Computed values

VB2F8 in C2/m by LDA+U -> maximum site-projected spin moment 2.646 μB